* TiPbF6 (No. 225), +3% uniaxial strain along [001], other dimensions held: HISS computed band gap 6.2 eV
* ZnAg2SiS2Se2 (No. 5): HSE computed band gap 1.8 eV
* ScYLi2Se3S (No. 6): HSE computed band gap 2.3 eV
* GaZnMg (No. 194): HSE computed band gap 0.0 eV
* Ni2LaPN (No. 63): HSE computed band gap 0.0 eV
* AuMgRbSe2 (No. 13), on the lattice of KMgAuSe2: HSE computed band gap 3.0 eV
* TiCaLa2O6 (No. 148), on the lattice of La2PbTiO6: MS0 computed band gap 3.6 eV
* Hg3SSeTe (No. 44), on the lattice of Cd3SSeTe: r²SCAN computed band gap 0.0 eV
* Mg3BaO4 (No. 221): LC-ωPBE computed band gap 6.9 eV
* ordered BaS0.5Te0.5 (No. 123): DD-PBE0 computed band gap 2.8 eV
* Nb2TaN3 (No. 8): HISS computed band gap 0.0 eV
* AlAgS2 (No. 115), on the lattice of AgAlSe2: ωB97X computed band gap 6.9 eV; vs experimental value: unstrained AlAgS2 (chalcopyrite, I-42d): band gap = 3.13 eV